Calculated properties

## CsNaMg2As2 (P4mm)
PBEsol results
bulk modulus: 22 GPa